Calculated properties

We ran PBE on neutral tellurium on the indium site in trigonal Ga3InSe3Te (P3m1) (biaxial ε∥ = -0.75%, (0001) plane in the ordered lattice's basis, cell size 32 atoms, μi at pure-element values) (remark: doubtful: it includes the strain energy of another functional's geometry) and found that its formation energy is 2.2 eV.

We ran LDA on a neutral missing fluorine atom (site 1 of 3) in tetragonal F6KMg2Rb (P4/mmm) (30-atom supercell, referenced to the pure elements) (remark: doubtful: it includes the strain energy of another functional's geometry) and found that its formation energy is 7.1 eV.

When a neutral missing magnesium atom in cubic ordered Mg0.25Zn0.75O (P-43m) (32-atom supercell, referenced to the pure elements) is calculated with PET-OMat-S (machine-learned potential), the formation energy is 7.8 eV.

We ran LDA on a neutral H interstitial in B2 NiAl (Pm-3m) (32-atom cell, Ni-rich) (remark: doubtful: it includes the strain energy of another functional's geometry) and found that its formation energy is 0.3 eV.

When neutral molybdenum on the zirconium site (site 1 of 2) in rhombohedral C5MoZr4 (R-3m) (30-atom supercell, referenced to the pure elements) is calculated with PBE, the formation energy is 2.1 eV.

We ran PET-OMat-S (machine-learned potential) on a neutral W-on-Ta antisite in TaWMoP3 (Amm2) (30-atom cell, from the pure elements) and found that its formation energy is 1.0 eV.

We ran SevenNet-0+D3(BJ) (machine-learned potential) on a neutral H interstitial in vacancy-ordered double perovskite Cs2SnCl6 (Fm-3m) (36-atom cell, from the pure elements) and found that its formation energy is 0.2 eV.

We ran MACE-MPA-0 (machine-learned potential) on a neutral oxygen interstitial in δ-Al3Pd2 (supercell of 30 atoms, under palladium-rich conditions) and found that its formation energy is -1.8 eV.

When a neutral hydrogen interstitial in S phase (Al2CuMg) (32-atom supercell, referenced to the pure elements) is calculated with PET-OMat-S (machine-learned potential), the formation energy is 0.4 eV.

When a neutral H interstitial in Ta3CN2 (P-6m2) (24-atom cell, from the pure elements) is calculated with PBE, the formation energy is 0.0 eV.

We ran LDA on a neutral Li-on-Mn antisite in Li2MnCl4 (Fmmm) (28-atom cell, from the pure elements) (remark: doubtful: it includes the strain energy of another functional's geometry) and found that its formation energy is -1.8 eV.

When neutral interstitial germanium in orthorhombic C3GeSi4 (Amm2) (48-atom supercell, referenced to the pure elements) is calculated with LDA (remark: doubtful: it includes the strain energy of another functional's geometry), the formation energy is 4.2 eV.

When neutral tin on the germanium site in trigonal C3GeSi3Sn (P3m1) (32-atom supercell, referenced to the pure elements) is calculated with PBE+D3(BJ) (remark: doubtful: it includes the strain energy of another functional's geometry), the formation energy is 1.5 eV.

When a neutral missing cadmium atom in cubic CdNa2Pb (F-43m) (32-atom supercell, referenced to the pure elements) is calculated with r2SCAN (remark: doubtful: it includes the strain energy of another functional's geometry), the formation energy is 0.6 eV.

We ran rev-vdW-DF2 on a neutral lithium interstitial in rhombohedral graphite (carbon) (R-3m) ((0001) biaxial strain ε = -0.75%, 32-atom cell, relative to the pure elements) and found that its formation energy is 0.1 eV.

When a neutral Si vacancy (site 5 of 5) in GeSi5N8 (Pm) (28-atom cell, from the pure elements) is calculated with PBE, the formation energy is 11.1 eV.